DFT results

We ran r²SCAN+rVV10 on tetragonal (P42/nmc) HfO2 (clamped to the polar phase's (001) plane at -3% biaxial strain, in its own lowest orientation) and found that its average AIM (Bader) charge of Hf is 2.73 e and its average AIM (Bader) charge of O is -1.37 e. When the monoclinic polymorph of Hf0.5Zr0.5O2 (space group P21/c) (clamped to the polar phase's (011) plane at +1% biaxial strain, in its own lowest orientation, one quasi-random Hf16Zr16O64 cell) is calculated with r²SCAN+rVV10, the average AIM (Bader) charge of Hf is 2.72 e, the average AIM (Bader) charge of Zr is 2.68 e and the average AIM (Bader) charge of O is -1.35 e. When monoclinic (P21/c) Hf0.5Zr0.5O2 with N on 1.56% of the anion sites and F on 1.56% of the anion sites (stress-free, one quasi-random Hf16Zr16O62NF cell) is calculated with r²SCAN+rVV10, the average AIM (Bader) charge of Hf is 2.72 e, the average AIM (Bader) charge of Zr is 2.68 e, the average AIM (Bader) charge of O is -1.35 e, the average AIM (Bader) charge of N is -1.71 e and the average AIM (Bader) charge of F is -0.81 e. We ran r²SCAN+rVV10 on monoclinic (P21/c) Hf0.5Zr0.5O2 with uncompensated vacancies on 1.56% of the O sites (clamped to the polar phase's (111) plane at 0% biaxial strain, in its own lowest orientation, one quasi-random Hf16Zr16O63 cell) (remark: the monoclinic phase is strongly distorted) and found that its average AIM (Bader) charge of Hf is 2.73 e, its average AIM (Bader) charge of Zr is 2.61 e and its average AIM (Bader) charge of O is -1.36 e.